Calculated properties

With r2SCAN+rVV10, we obtain for SrAgSb (P-62m, no. 189) a density of states at the Fermi level of 0.003 per eV per atom. Calculations on Mg$_3$IrGa (Pmmn, no. 59) with r²SCAN yield a density of states at the Fermi level of 0.45 per eV per atom. With r²SCAN, we obtain for SmCoC2 (Cc) a density of states at the Fermi level of 0.16 per eV per atom. With r²SCAN, we obtain for Ni2AlSi (P21) a density of states at the Fermi level of 0.36 per eV per atom.